Calculated properties

At the r2SCAN+U level, Sr3NiFe2O9 [P-3m1, no. 164] shows a fractional change in magnetic moment per fractional change in volume of 0.67 and a bulk modulus (K) of 147 GPa.
At the r²SCAN level, MgZr5Ru6 [Immm] shows a volume-normalised absorption cross-section of a small spherical particle in water over 400–700 nm of 9.6 μm²/μm³ and a volume-normalised absorption cross-section of a small spherical particle in water over 700–1350 nm of 4.9 μm²/μm³.
At the r2SCAN+rVV10 level, the 121Sb Mössbauer spectrum of LaPdSb2 [P4/nmm] shows an average Mössbauer isomer shift (IS) referenced to InSb of -0.08 mm/s.
At the r²SCAN level, BaZr(BO3)2 [R-3c, no. 167] shows a Vzz at the Ba nucleus of 1.28 ×10²¹ V/m², a (Vxx − Vyy)/Vzz at the Ba site of 0.00, an absolute value of the nuclear quadrupole coupling constant of barium of 7.31 MHz, a max. NQR freq. (Ba) of 3.66 MHz, a Vzz at the Zr nucleus of -0.71 ×10²¹ V/m² and a (Vxx − Vyy)/Vzz at the Zr site of 0.00.
At the r²SCAN level, CuNpSe2 [P2_1/c, no. 14] shows a 3d orbital population per Cu atom (occupied states) of 9.8, a normalized first moment of the occupied Cu 3d projected density of states about the VBM of -2.60 eV, a 6d orbital population per Np atom (occupied states) of 2.0, a 5f orbital population per Np atom (occupied states) of 4.2, a normalized first moment of the occupied Np 5f projected density of states about the VBM of -0.75 eV and a 4p orbital population per Se atom (occupied states) of 4.6.
At the r2SCAN+rVV10 level, BaSrCu2 [P6_3mc, no. 186] shows a mean imaginary part of the interband dielectric function from 800 to 2500 nm of 33.
At the r²SCAN level, Ti8O2N3 [C2/m, no. 12] shows an interband part of Im ε(ω) at a photon energy of 0.5 eV of 78, an interband part of Im ε(ω) at a photon energy of 0.75 eV of 47, an interband part of Im ε(ω) at a photon energy of 1 eV of 34, an interband part of Im ε(ω) at a photon energy of 1.25 eV of 32, an interband part of Im ε(ω) at a photon energy of 1.5 eV of 31 and an interband part of Im ε(ω) at a photon energy of 2 eV of 24.
According to HSE06, TlO(OH) [Pmn2_1, no. 31] has a theoretical minimum direct band gap of 1.17 eV, a theoretical band-gap energy (incl. SOC) of 1.14 eV and a theoretical lowest direct energy gap with spin–orbit effects of 1.15 eV.
According to r²SCAN, Ni4Zn3Al [P4/mmm, no. 123] has a 3d orbital population per Ni atom (occupied states) of 9.0, a Ni 3d-band center vs. EF (occupied states) of -2.02 eV, a 3d orbital population per Zn atom (occupied states) of 10, a Zn 3d-band center vs. EF (occupied states) of -7.50 eV, a 3p orbital population per Al atom (occupied states) of 2.6 and an Al 3p-band center vs. EF (occupied states) of -4.58 eV.
According to r²SCAN, MgPt2In4 [R-3m, no. 166] has a reflectivity at 450 nm of 47 %, a reflectivity at 550 nm of 68 %, a reflectivity at 633 nm of 74 % and a reflectivity at 650 nm of 75 %.
According to r2SCAN+rVV10, BaSr3P2Br2 [Cm] has a formation energy relative to the convex hull of 7 meV/atom, an E_coh of 4.09 eV per atom and a theoretical density of 3.95 g cm⁻³.
According to r²SCAN, RbLiSiH6 [P312] has an electron density-of-states effective mass of 0.48 m₀, an effective density of states in the conduction band at 300 K of 8.4e+18 per cm³, an energy difference between the first and second conduction bands of 2.07 eV, a mh* of 1.7 m₀, a hole DOS mass mdh of 2.6 m₀ and a hole effective density of states (Nv) at 300 K of 1.1e+20 per cm³.
According to r²SCAN, Ca3MgAu6Ge4 [Imm2] has an enthalpy of formation of -0.6 eV per atom.
At the r2SCAN+rVV10 level, CsRbGa2Br8 [R-3] shows an effective mass of electrons of 0.55 m₀.
According to HSE06, Ba4NiSbO8 [Cmmm, no. 65] has a theoretical minimum direct band gap of 2.08 eV and a theoretical band-gap energy (incl. SOC) of 2.04 eV.
At the r²SCAN level, Cu6AuZn2 [C2/m, no. 12] shows a theoretical band gap of 0.0 eV.
According to r²SCAN, SrPtCuIn5 [Imm2, no. 44] has an interband part of Im ε(ω) at a photon energy of 3 eV of 11 and an interband part of Im ε(ω) at a photon energy of 5 eV of 4.8.
At the r2SCAN+U level, SrLaMnO4 [I4mm, no. 107] shows an enthalpy of formation of -3.0 eV per atom.
According to r²SCAN, ZrFeGe2 [Pbam, no. 55] has a nearest-neighbour Fe–Ge distance of 2.45 Å, a closest Ge–Ge contact distance of 2.49 Å and a nearest-neighbour Zr–Ge distance of 2.76 Å.
At the r2SCAN shifted to the HSE06 gap level, HfSi2O6 [C2/c, no. 15] shows a refractive index n for 589 nm light polarised at 4° to the c axis of 1.68, a refractive index along the b axis at 589 nm of 1.70 and an index of refraction at 589 nm approximately perpendicular to the bc-plane of 1.72.
According to r²SCAN, Sc2Cu3 [Fdd2, no. 43] has an interband part of Im ε(ω) at a photon energy of 3 eV of 9.3 and an interband part of Im ε(ω) at a photon energy of 5 eV of 6.7.
According to r²SCAN, La2PtCu [Pmc2_1, no. 26] has an enthalpy of formation of -0.7 eV per atom.
According to r²SCAN, RhAuZn [P6_3/mmc, no. 194] (remark: metallic, and in good metals electrons carry most of the heat) has a Pugh's ratio B/G of 4.60, a longitudinal wave speed cL of 4.06 km s⁻¹, a transverse sound velocity of 1.66 km s⁻¹, a Debye sound velocity vD of 1.88 km s⁻¹, a TD of 228 K and a minimal lattice thermal conductivity (k_min) of 0.68 W m-1 K-1.
At the r²SCAN level, Zn2B2O5 [P-1, no. 2] shows a single-crystal elastic constant C11 of 172 GPa, a single-crystal elastic constant C12 of 106 GPa, a single-crystal elastic constant C13 of 96.4 GPa, a single-crystal elastic constant C22 of 217 GPa, a single-crystal elastic constant C23 of 143 GPa and a single-crystal elastic constant C33 of 270 GPa.